First-principles data

We ran LDA (VWN) on tetragonal Ga3Co4Mo (#123) and found that its near-Fermi-level density of states (DOS, window half-width ≈ 0.2 eV) is 0.633 states/eV per atom. When triclinic ZnLi2Br2I2 (#1) (+2% uniaxial strain parallel to [010]) is calculated with HSE06, the theoretical VBM–CBM gap is 4.55 eV. We ran r²SCAN+D3(BJ) on monoclinic Al2SeSCl2 (#6) and found that its optical absorption threshold at 10 per micron is 4.982 eV, its power reflection coefficient at 589 nm is 12.19 %, its index of refraction n for 589 nm light is 2.073, its imaginary refractive index (589 nm) is 0.000, its index of refraction n for 193 nm light is 2.732 and its imaginary refractive index (193 nm) is 1.605. When Li2TiF6 (P42/mnm) (+1.6% biaxial strain in the (100) plane) is calculated with PBEsol, the reciprocal of the direction-averaged inverse hole effective mass is 3.792 m₀, the strain energy is 0.865 meV per atom and the mean biaxial stress (tension positive) is 1.400 GPa.